Simulation summary

Crystal & System & Functional & Remark & Result \\
\hline
the aqueous reaction CH3C(O)OOH + GeH(GeH3)2(SiH3) → CH3COOH + GeH(GeH3)(SiH3)(OGeH3) & undissociated molecules at 1 mol/L in pure water, no explicit solvent & ωB97M-V/SMD//B3LYP-D4 & checked against only a few measurements & reaction Gibbs energy Δ$_{r}$G at 25 °C -336.0 kJ/mol; electronic energy of reaction -340.2 kJ/mol \\
amorphous Si3N4 with 4.3 NH2 and 4.3 NH per nm² & reaction N-[C3H7Cl2Si]* + MoCl5 → N-MoCl4* + [C3H7Cl2Si]Cl at a full inhibitor layer of trichloro(propyl)silane (bound by Si(nPr)Cl3 + H* → SiC3H7Cl2* + HCl; 2.6 per nm²), 1.16 nm² cell, gas at 10 Pa & transition-state theory on r2SCAN+rVV10 & not checked against measurements; from a constrained structure, not a true saddle; its edge-sharing tetrahedra may be unusually reactive; one patch of a glass that a learned potential made; the slab has a lower form; with estimated vibrations & log10(ν / s⁻¹) of the reaction out of the adsorbed state at 400 °C 10.7; decadic logarithm of the rate coefficient in s⁻¹ for reaction out of the adsorbed state at 400 °C -17.1 \\
surface reaction CH$_{2}$CH(ads) + O(ads) → CH$_{2}$C(ads) + OH(ads) on Ru(10-11) & - & RPBE//rev-vdW-DF2 & not checked against measurements & energy of reaction with all species adsorbed separately 0.06 eV \\
amorphous InGaZnO4 (cooled at 270 K/ps) & O atom (neighbours Zn at 1.92 Å (which has 4 O), In at 2.07 Å (5 O), In at 2.20 Å (6 O)), defect-free, quenched sample 1, 1 eV broadening, energy scale calibrated to ZnO's measured peak & r2SCAN with half a core hole & such values missed their lab check; a learned potential made the glass & O K-edge absorption onset at a cross section of 0.25 Mb 531.18 eV; intensity-weighted mean energy of the O K-edge absorption (528–548 eV) 538.44 eV; O K-edge NEXAFS peak position (1st of 2) 533.3 eV; O K-edge XAS peak position (peak 2 of 2) 537.6 eV \\
a-GaZnO (Ga:Zn = 1:1) & Zn atom (neighbours O at 1.92, 1.95, 2.01 and 2.07 Å; nearest metal Zn at 2.73 Å; 4.29 Å from the defect) at interstitial H (charge 0; as H on metal; nearest metals Zn at 1.7 Å, Zn at 1.8 Å, Ga at 3.2 Å, Ga at 3.3 Å and Ga at 3.3 Å) & LAK on r2SCAN geometries & a learned potential made the glass; the structure isn't a minimum in HSE06; this form is never the stable one in HSE06 & local s spin magnetization inside the PAW sphere -0.002 electrons; p-orbital spin population in the atom's PAW sphere -0.001 electrons; d-orbital spin population in the atom's PAW sphere 0.005 electrons \\
a-MoO$_{3}$ surface (4.1 OH nm⁻²) representing the native oxide of molybdenum & pyridine adsorbed, 1.46 nm² supercell, gas pressure 10 Pa & transition-state theory on HSE06-D3(BJ)//r2SCAN+rVV10 & not checked against measurements; one patch of a glass that a learned potential made & log10 of the equilibrium fractional coverage by the intact molecule at 250 °C, ignoring reactions -5.2 \\
fluorinated α-Al2O3(0001), with 10.2 F per nm² & reaction Al(CO)2* + 3 F* → Al vacancy + AlF3(CO)2(g) at a top Al atom (originally bonded to 3 F and 3 O), in a rebuilt form of the surface, 1.37 nm² cell & r2SCAN+rVV10 & not checked against measurements; a state may be metastable; the starting site has a lower form; the surface has many rebuilt forms, and lower ones may exist & energy required for desorption of the etch product 4.49 eV \\
a-InGaZnO (In:Ga:Zn = 1:1:2) & O atom (bonded to 1 In and 2 Zn; 3.58 Å from the defect) at interstitial H (charge -1; as H on metal; nearest metals Ga at 1.6 Å, Zn at 1.9 Å, Zn at 2.3 Å, In at 3.0 Å and Zn at 3.2 Å) & r²SCAN & such values missed their lab check; a learned potential made the glass; usually not the lowest form at this charge; includes a lasting rearrangement of the glass & ¹⁷O quadrupolar coupling constant C_Q 3.58 MHz; quadrupole asymmetry parameter η 0.71 \\